Computed values

Q: What does PBE give for LaZnPO (P4/nmm) (-1% biaxial strain in the (100) plane)?
A: The average volume per atom is 18.0 Å³ per atom.